Calculated properties

Crystal; Space group; Functional; Heat of formation [eV per atom]
Sb1 Se2; C2/m; r²SCAN+rVV10; -0.2